DFT results

PBE+D3(BJ) run on Pt4S3Se3Te2 (Pm) finished: E_form = -0.4 eV/atom
DFT-LDA run on Ta2TiRuO8 (#10) (remark: doubtful: it includes the strain energy of another functional's geometry) finished: E_form = -2.7 eV/atom
rev-vdW-DF2 run on B3N2P (#8) finished: E_form = -0.7 eV/atom
GGA-PBE run on Zr3Si3N8 (#44) finished: E_form = -1.0 eV/atom
revTPSS run on huntite-type LaFe3B4O12 (remark: not the ground state; doubtful: it includes the strain energy of another functional's geometry) finished: E_form = -2.1 eV/atom
MACE-MPA-0 (machine-learned potential) run on RbKS3 (Cmc21) finished: E_form = -0.8 eV/atom
r²SCAN run on TiCoSi4 (Amm2) (remark: doubtful: it includes the strain energy of another functional's geometry) finished: E_form = -0.2 eV/atom
r²SCAN run on CuS (#186) (remark: doubtful: it includes the strain energy of another functional's geometry) finished: E_form = -0.3 eV/atom; vs experiment: CuS (P63/mmc): formation enthalpy = -54 kJ/mol (298 K)
GGA-PBEsol run on Au3In3N2P2 (#99) finished: E_form = 0.6 eV/atom
r²SCAN run on NaLaTi2O6 (#121) finished: E_form = -3.4 eV/atom
GGA-PBEsol run on BaSc2Zr (#187) finished: E_form = 0.3 eV/atom
MACE-MPA-0 (machine-learned potential) run on Li16Ta2As8O (#148) finished: E_form = -0.8 eV/atom